First-principles data

| compound | system | functional | remark | result |
|---|---|---|---|---|
| a vacancy of O at the head-to-tail 90° domain wall on (011) in polar orthorhombic (Pca21) HfO2 | a twin that exchanges b and c, by the operation (a,c,b), charge 0, defect at (0.25, 0.75, 0.25) of the non-polar parent's cell, O site 3-fold in one domain and 4-fold in the other, one defect per 74 Å² of wall, wall moving with oxygen staying in its cation tetrahedron | LDA on r2SCAN+rVV10 geometries | not checked against measurements; the wall slides freely from some places | overall energy barrier for the domain wall to pass the defect, easier direction 0.319 eV; overall activation energy for the domain wall to cross the defect, harder direction 0.562 eV |
| non-crystalline In–Ga–Zn oxide with [In]:[Ga]:[Zn] = 1:3:6 | Zn atom (bonded to 4 O at 1.92 to 2.02 Å), pristine, quenched model 5 | LAK on r2SCAN geometries | such values missed their lab check; a learned potential made the glass | ⁶⁷Zn NMR quadrupolar coupling parameter C_Q 24.1 MHz |
| hydroxylated α-Al2O3(0001) termination with 15.3 μ-OH/nm² | surface O atom (bonded to Al, and to W of the adsorbate; 0.7 Å above the adsorbate-free surface's top heavy atom) beside the adsorbed product of the step O-H* + WCl5 → O-WCl4* + HCl, coverage = 0.73/nm2 | PBEsol ΔSCF on r2SCAN+rVV10 geometries | its lab check passed, but had no case like this; the product may have lower forms | O 1s core ionization energy (relative to the vacuum level of the surface with no adsorbate, calibrated using one experimental peak) 536.33 eV; O 1s core-level shift with respect to the substrate line 1.99 eV |
| Sr,W-codoped polar orthorhombic HfO2 (Pca2₁) with 3.12% Sr and 3.12% W on the cation sites | stress-free, one SQS (Hf30SrWO64), homogeneous switching, polar layers become spacers and spacers become polar | r2SCAN+rVV10 | another path to the same state is lower | V‡ per cation site 35.40 Å^3; calculated electronic band gap (at the transition state) 3.3 eV |